DFT results

Formula & Space group & Case & experimental value & Functional & Remark & Result \\
\hline
BaSr2LaRuZnO8 & Amm2 & - & - & SevenNet-0 (machine-learned potential) & doubtful: the cell and its end members may not have kept one structure & energy of mixing from Sr3LaRuZnO8 and Ba3LaRuZnO8 in the Amm2 structure 5.263 meV/atom \\
monoclinic intermetallic Pt$_3$In & No. 12 & Pb$_{\mathrm{In}}$, 1 in 8 & - & hybrid DFT (HSE06) & - & density of states within about 0.4 eV of the Fermi level 0.393 states/eV per atom \\
orthorhombic cesium thallium potassium sulfide CsTlK$_2$S$_2$ & No. 31 & - & - & optB88-vdW & - & calculated band gap 1.83 eV \\
TiO2 & P6222 & - & TiO2 (phase not stated): band gap = 3.05 eV (at T above 800 K) & GW (G₀W₀@PBE) & - & calculated band gap 5.64 eV \\
(11-20) rhombohedral SnGe$_4$SSe$_4$ surface & No. 160 & 7.9 Å film & - & hybrid DFT (HSE06) & - & ionization energy 5.18 eV \\
(110) cubic intermetallic FeRhCoGa surface & No. 216 & 4.1 Å film & - & HISS & doubtful: the cells may be in different spin or electronic states, so their differences needn't come from the stated change & density of states within about 0.2 eV of the Fermi level 0.330 states/eV per atom; spin polarisation near the Fermi level 7.22 %; largest spin moment on one atom 3.464 μB \\
tetragonal intermetallic Hf$_4$CuZn & No. 124 & - & - & BEEF-vdW & - & density of states within about 0.4 eV of the Fermi level 1.125 states/eV per atom \\
orthorhombic intermetallic Mn$_4$GaAl$_3$ & No. 47 & Al$_{\mathrm{Mn}}^{0}$ (next to 6 Al, 2 Ga and 4 Mn), 32-atom cell & - & hybrid DFT (HSE06) & - & density of states within about 0.4 eV of the Fermi level 0.337 states/eV per atom; spin polarisation near the Fermi level -38.85 %; net spin moment of the cell 50.6 μB; largest spin moment on one atom 3.741 μB \\
trigonal intermetallic Mg$_3$IrZn$_8$ & No. 156 & Zn$_{\mathrm{Mg}}^{0}$ (next to 1 Ir, 3 Mg and 12 Zn), 36-atom cell, from the pure elements & - & DFT (LDA) & doubtful: it includes the strain energy of another functional's geometry & defect formation energy 1.10 eV \\
(10-10) hexagonal intermetallic ScAgGa surface & No. 189 & 6.4 Å film & - & DFT (r2SCAN) & - & density of states within about 0.2 eV of the Fermi level 0.866 states/eV per atom \\
cubic intermetallic CrFe$_4$Rh & No. 216 & Vac$_{\mathrm{Rh}}^{0}$, 24-atom cell & - & mBEEF & - & density of states within about 0.4 eV of the Fermi level 1.001 states/eV per atom; spin polarisation near the Fermi level -4.53 %; net spin moment of the cell 59.63 μB; largest spin moment on one atom 3.273 μB \\
TaNb7AsP7 & P2 & - & - & r2SCAN+SOC & - & density of states within about 0.4 eV of the Fermi level 0.224 states/eV per atom \\
(100) tetragonal beryllium zinc selenide BeZn$_3$Se$_4$ surface & No. 121 & 5.5 Å film & - & DFT-PBEsol & - & ionization energy 5.70 eV \\
Ru2NiCuAl4 & Pmmm & - & - & DFT (r2SCAN) & - & lattice constant a 3.018 Å; lattice constant b 5.657 Å; lattice constant c 6.024 Å; density 6.981 g/cm³; mean distance to the nearest neighbour 2.541 Å; mean distance from Ru to its 14 nearest neighbours 2.720 Å \\
A15 Nb3Si & Pm-3n & Mn substituting for Nb, 1 in 24 & - & DFT-PBEsol & - & density of states within about 0.4 eV of the Fermi level 1.012 states/eV per atom \\
orthorhombic intermetallic CsNa$_2$Bi & No. 59 & - & - & DFT (LDA) & - & energy of formation -0.49 eV/atom \\
trigonal Zn$_3$HgS$_3$Te & No. 156 & - & - & DFT-PBEsol & - & lowest optical phonon at the zone centre (negative if imaginary) 29.61 cm⁻¹ \\
monoclinic manganese tungsten boride MnW$_3$B$_8$ & No. 6 & - & - & r2SCAN-L & doubtful: it includes the strain energy of another functional's geometry & energy of formation -0.27 eV/atom \\
monoclinic intermetallic PdAuCuSn$_4$ & No. 10 & - & - & DFT (r2SCAN) & - & volume 21.7 Å³/atom \\
trigonal LaH$_2$I & No. 164 & Y$_{\mathrm{La}}$, 25% Y & - & rVV10 & - & calculated widest gap near the Fermi level 1.661 eV; calculated gap between filled and empty levels 1.661 eV \\
tetragonal intermetallic Pt$_{12}$PdIn$_3$ & No. 123 & - & - & DFT (LDA) & - & density of states within about 0.4 eV of the Fermi level 0.847 states/eV per atom \\
RuCoGa2 & Fm-3m & neutral Ga vacancy, 32-atom cell, from the pure elements & - & DFT (r2SCAN) & doubtful & defect formation energy 2.90 eV \\
triclinic yttrium tantalum carbide Y$_2$Ta$_2$C$_3$ & No. 2 & Vac$_{\mathrm{C}}^{0}$ (next to 3 Ta and 3 Y), 35-atom cell & - & DFT-PBEsol & - & density of states within about 0.4 eV of the Fermi level 0.483 states/eV per atom \\
(0001) D019 AlLa$_3$ surface & - & 5.4 Å film & - & hybrid DFT (HSE06) & - & density of states within about 0.2 eV of the Fermi level 1.109 states/eV per atom \\